Calculated properties

At the r²SCAN with HSE06 band edges level, a Si atom occupying an Al lattice site (SiAl) in tetragonal AlTaO4 in I4_1md (remark: further charges may be stable) shows an emission FWHM at room temperature for hole capture in charge state 0 of 0.68 eV. At the r²SCAN with HSE06 band edges level, interstitial Sc in calcite-type ScBO3 in R-3c shows an emission FWHM at room temperature for hole capture in charge state +2 of 0.72 eV.